Calculated properties

ZnHgSTe (R3m), (11-20) surface, 8.6 Å film / PBE+D3 / electron affinity 4.01 eV
GaTeCl (Pnnm, no. 58), free-standing 2D crystal, 2 layers thick / PBE+D3 / electron affinity 4.23 eV
Mg5S3Se2 (Cm), (010) surface, 8.2 Å film / PBE / electron affinity 3.26 eV
ZrS2, free-standing 2D crystal / PBEsol / electron affinity 5.34 eV
GeTiO3 (R-3, no. 148), free-standing 2D crystal, 2 layers thick / rev-vdW-DF2 / electron affinity 4.14 eV
Al2PSb (P3m1), (11-20) surface, 6.1 Å film / LDA / electron affinity 4.77 eV
xenotime YPO4(110), slab thickness = 7.3 Å / LDA / electron affinity 3.01 eV
tetragonal BaO2 (I4/mmm), (001) surface, 13.8 Å film / LDA / electron affinity 2.52 eV
GeSSe (P3m1, no. 156), free-standing 2D crystal, 3 layers thick / r2SCAN+D3(BJ) (remark: doubtful) / electron affinity 5.66 eV
periclase (MgO), (110) slab, slab thickness = 6.0 Å / HSE06 / electron affinity 2.27 eV [observed: MgO (Fm-3m): electron affinity = 1.2 eV]
InBAs2 (R3m), (11-20) surface, 5.7 Å film / PBEsol / electron affinity 3.87 eV
cubic CsO4Cl(001), slab thickness = 12.1 Å / r2SCAN / electron affinity 1.10 eV
AlBN2(11-20) (R3m, no. 160), slab thickness = 4.3 Å / r2SCAN / electron affinity 3.35 eV
cubic AlAs(110), slab thickness = 14.2 Å / PBE / electron affinity 4.44 eV [observed: AlAs (F-43m): electron affinity = 3.5 eV (300 K)]
thortveitite-type Mg2As2O7 (C2/m), (110) surface, 5.1 Å film / PBEsol / electron affinity 4.42 eV
GeSi5(11-20) (P3m1, no. 156), 5.9 Å film with H-terminated surfaces / PW91 / electron affinity 3.35 eV
InGaSSe (R3m), sheet, 1 layer / PBE+D3(BJ) (remark: doubtful) / electron affinity 4.49 eV
ordered Mg0.5Zn0.5Se(10-10) (P63mc, no. 186), slab thickness = 7.2 Å / PBE / electron affinity 4.06 eV
Bi2Se2Te, free-standing 2D crystal / WC / electron affinity 5.03 eV
GaAl2Sb3 (P3m1), (11-20) surface, 4.4 Å film / HSE06@PBE / electron affinity 3.48 eV
geikielite (MgTiO3) (R-3), (0001) surface, 4.6 Å film / HSEsol / electron affinity 0.97 eV
Ge5STe4 (Cm), (010) surface, 8.2 Å film / PBEsol / electron affinity 4.10 eV
SnS2 (I-42d), (110) surface, 7.6 Å film / RPBE+D3 / electron affinity 4.67 eV [observed: SnS2 (P-3m1): electron affinity = 4.24 eV]
ordered Sn0.5Ge0.5O2(010) (P21/c, no. 14), slab thickness = 9.3 Å / SCAN / electron affinity 6.34 eV